| compound | space group | system | method | remark | log10 of the vacancy concentration per host atom required to trap 50% of the B at 100 °C | log10 of the vacancy concentration per host atom required to trap 50% of the B at 400 °C | log10 of the vacancy concentration per host atom required to trap 50% of the B at 800 °C |
|---|---|---|---|---|---|---|---|
| ZrC | Fm-3m | B trapped at a vacancy of C | PBEsol on rescaled r²SCAN geometries | not checked against measurements | -30.7 | -16.8 | -10.4 |